Calculated properties

Formula & Space group & System & Method & Work function [eV] \\
\hline
Ta2NiRhBe2 & Cmcm & (023) surface, no spin & r²SCAN & 4.21 \\
Th$_{4}$ZrAgIn$_{2}$ (3 2 1) & #140 & - & r²SCAN & 3.58 \\
TiV$_{2}$Ru$_{2}$ (1 0 7) & #139 & - & r²SCAN & 4.27 \\
TaSe$_{3}$ (1 0 1) & #11 & - & r2SCAN+D4 & 4.91 \\
Pb2BiTe4 & C2/m & (001) surface & r2SCAN+rVV10 & 5.65 \\
Nb4N5 & I4/m & (001) surface & PBEsol & 3.36 \\
NiAs-type PtSn (10$\bar{1}$0) & #194 & - & r²SCAN & 4.45 \\
Y$_{3}$ZrTiSn$_{3}$ (0001) & #188 & - & r²SCAN & 3.31 \\
Co3NiSi4 & Pm & (010) surface & r²SCAN & 4.60 \\
PrPtGa$_{2}$ (0 2 1) & #63 & - & r²SCAN & 3.38 \\
ScPt$_{5}$Ge (1 1 2) & #123 & - & r²SCAN & 5.09 \\
Fr & Im-3m & (110) surface & r2SCAN+rVV10 & 2.12 \\
Nd$_{2}$NiIn (0 1 0) & #63 & without spin polarization & PBEsol & 3.12 \\
Hf$_{3}$Pt (1 1 1) & #223 & - & r²SCAN & 3.60 \\
Fe$_{2}$Pd$_{7}$ (0 1 0) & #12 & - & r²SCAN & 4.69 \\
Hf$_{5}$Ge$_{3}$B (10$\bar{1}$0) & #193 & - & PBEsol & 4.48 \\